DFT results

formula  system  theory  shortest nonbonded distance from adsorbate H to surface Al [Å]
SiMe4 adsorbed on bare Al(111)  molecularly adsorbed at 0.91 per nm²  r2SCAN+rVV10  3.23